When a freestanding sheet of GeBiGaTe₄ is calculated with DFT-PBEsol (remark: doubtful), the workfunction is 4.44 eV.
When a sheet of HfMoS4 (+0.75% biaxial strain in its plane) is calculated with DFT-r2SCAN, the workfunction is 6.34 eV.
We ran DFT-PBEsol on a freestanding sheet of NbMoSe₄ and found that its workfunction is 5.53 eV.
We ran DFT-PBEsol on a freestanding sheet of TiSSe (both in-plane lattice constants changed by +1%) and found that its workfunction is 5.48 eV.
When a freestanding sheet of ReSeTe is calculated with DFT-PBE (remark: doubtful), the workfunction is 3.53 eV.
We ran HSEsol on a freestanding sheet of Si (remark: doubtful) and found that its workfunction is 4.70 eV.
We ran DFT (LDA) on a freestanding sheet of HfVSe₂Te₂ (remark: doubtful) and found that its workfunction is 5.11 eV.
We ran DFT-PBEsol on a freestanding sheet of ZrSeTe (uniaxial strain of +1.6% in the sheet plane, transverse to the shortest primitive vector) and found that its workfunction is 4.96 eV.
We ran DFT-PBEsol on a freestanding sheet of WSnS₃Se (remark: doubtful) and found that its workfunction is 5.85 eV.
We ran DFT-PBEsol on a freestanding sheet of TbLaTe₆ (both in-plane lattice constants changed by +1.6%) and found that its workfunction is 5.08 eV.
When a sheet of Fe2SSe (+3% uniaxial strain along a shortest lattice vector) is calculated with PBE0 (remark: doubtful: the k-mesh, or the interpolation on it, may be too coarse), the workfunction is 4.73 eV.
When a sheet of GaSbTe3 is calculated with DFT-r2SCAN, the workfunction is 5.12 eV.
When a freestanding sheet of CrMoO₆ is calculated with DFT-PBE (remark: doubtful), the workfunction is 8.01 eV.
We ran DFT-PBEsol on a freestanding sheet of TiVO₄ and found that its workfunction is 6.22 eV.
We ran DFT-r2SCAN on a sheet of Nb2SeTe3 (remark: doubtful) and found that its workfunction is 5.20 eV.
We ran DFT-PBE on a freestanding sheet of NbWZrS₆ and found that its workfunction is 5.97 eV.
When a freestanding sheet of Mo₃SnS₈ is calculated with DFT (LDA) (remark: doubtful), the workfunction is 6.04 eV.
When a freestanding sheet of MnMgSSe (constrained to the MnFeSSe lattice) is calculated with DFT (LDA) (remark: doubtful), the workfunction is 4.95 eV.
When a freestanding sheet of TaWS₂Se₂ is calculated with DFT-PBEsol (remark: doubtful), the workfunction is 4.94 eV.
When a freestanding sheet of TiReS₄ (both in-plane lattice constants changed by -0.75%) is calculated with DFT-PBEsol, the workfunction is 5.79 eV.
We ran WC on a freestanding sheet of BaSnSe₂Te (remark: doubtful) and found that its workfunction is 5.36 eV.
We ran PW91 on a sheet of MoVS4 (+0.8% uniaxial strain in its plane, at right angles to a shortest lattice vector) and found that its workfunction is 5.93 eV.
We ran DFT-PBE on a freestanding sheet of Cu₂Ga₂SeSTe₂ (remark: doubtful) and found that its workfunction is 4.52 eV.
When a freestanding sheet of CdO is calculated with DFT (LDA), the workfunction is 4.43 eV.
We ran DFT-PBEsol on a freestanding sheet of ReWTe₄ and found that its workfunction is 4.30 eV.
When a freestanding sheet of SnHgTeSe (uniaxial strain of -0.75% in the sheet plane, transverse to the shortest primitive vector) is calculated with DFT-PBE (remark: doubtful), the workfunction is 4.57 eV.
When a freestanding sheet of TaSe₂ is calculated with DFT-PBE, the workfunction is 4.63 eV.
When a sheet of C (-1% uniaxial strain in its plane, at right angles to a shortest lattice vector) is calculated with DFT-PBE, the workfunction is 4.38 eV.
When a sheet of HfTiSe2Te2 (+2% biaxial strain in its plane) is calculated with DFT-r2SCAN, the workfunction is 5.01 eV.
When a freestanding sheet of V₂O₂ClBr (both in-plane lattice constants changed by +2.4%) is calculated with DFT-PBEsol (remark: doubtful), the workfunction is 5.16 eV.
When a freestanding sheet of TiPtSe₄ is calculated with DFT-PBE, the workfunction is 5.06 eV.
When a freestanding sheet of Hf₂Te₃S₃ (both in-plane lattice constants changed by +3%) is calculated with DFT (LDA), the workfunction is 4.81 eV.